{"compound": "orthorhombic La₄Pt₂AuPb", "space_group": "#25", "method": "PET-OMAD-S (machine-learned potential)", "mixing energy relative to La₄Au₃Pb and La₄Pt₃Pb in the Pmm2 structure [meV per atom]": 9.641}